- Cu(111) (clean surface), surface Cu atom (bonded to 9 Cu, and to P of the adsorbate; 0.3 Å above the adsorbate-free surface's top heavy atom) beside intact adsorbed P(NMe2)3, areal coverage of 1.14 per square nanometer: PBEsol ΔSCF on r2SCAN+rVV10 geometries (remark: its lab check passed, but had no case like this) Cu 2p3/2 binding energy (referenced to the Fermi level, calibrated to one measured line) 932.97 eV, Cu 2p3/2 core-level shift with respect to the substrate line 0.16 eV
- clean Cu2O(111), surface Cu atom (bonded to H and O, and to Si of the adsorbate; 0.6 Å below the adsorbate-free surface's top heavy atom) beside reacted SiH4 (split into SiH3 (on Cu and O) and H (on Cu)), areal coverage of 0.81 per square nanometer: HSE06 ΔSCF on r2SCAN+rVV10 geometries (remark: its lab check passed, but had no case like this; another termination may be more stable; the surface is metastable, as it has a lower form; includes a rearrangement of the slab; its calibration, in a metal, may not carry over; other products may be lower; less sure for a transition metal in a compound) Cu 2p3/2 core-level binding energy (CLBE, from the surface's pre-adsorption vacuum level, aligned to one measured peak) 938.21 eV